{"compound": "ordered Sn0.125Si0.875", "space_group": "P-4m2", "system": "fixed GeSi7 cell", "method": "DFT-PBE", "mean nearest-neighbour (NN) spacing [Å]": 2.359, "average Sn-site bond length (4 nearest neighbors) [Å]": 2.513}
{"compound": "WC-type WN", "system": "[11-20], [0001] shear strain component = +3.6%", "method": "DFT-PBEsol", "mean nearest-neighbour (NN) spacing [Å]": 2.152, "smallest first-neighbour distance of nitrogen [Å]": 2.152, "first-shell N bond distance (max.) [Å]": 2.220}
{"compound": "ordered In0.75Al0.25As", "space_group": "Cm", "system": "uniaxially strained by +2% along [100], zero transverse strain", "method": "DFT-PBE", "mean nearest-neighbour (NN) spacing [Å]": 2.594, "smallest first-neighbour distance of indium [Å]": 2.654, "first-shell In bond distance (max.) [Å]": 2.716}
{"compound": "SrGa2Se4", "space_group": "Cccm", "system": "(010) in-plane biaxial strain of +2.4%, no out-of-plane cell relaxation", "method": "DFT (r2SCAN)", "mean nearest-neighbour (NN) spacing [Å]": 2.558, "smallest first-neighbour distance of gallium [Å]": 2.423, "first-shell Ga bond distance (max.) [Å]": 2.457}